Computed values

## Li2ReBr6 (space group R-3, no. 148)
r2SCAN+rVV10 results
remark: not the ground state
formation energy from the elements: -1.23 eV per atom

## LaInO (space group P4/nmm)
GGA-PBEsol results
formation energy from the elements: -2.12 eV per atom

## Sr2MnPbTe4 (space group P2/m, no. 10)
PET-OMat-S (machine-learned potential) results
formation energy from the elements: -0.93 eV per atom

## Sc3ZnAl2 (space group P4/mmm, no. 123)
SCAN+rVV10 results
formation energy from the elements: -0.48 eV per atom